Q: What does optB86b-vdW give for 1L H-WSTe (Te-W-S, Te side down) on 1L MoSe₂ in the AbA BaB configuration (sites lettered from the bottom, anions in capitals, strained to a common lattice) (remark: not checked against measurements)?
A: The valence band edge referenced to the upper vacuum level is -5.960 eV and the E_CBM − E_vac (top side) is -5.308 eV.